First-principles data

r2SCAN predicts that the (11-20) surface of Ag3AsSe3 (R3c, No. 161) has a specific surface energy of 0.3 J/m2.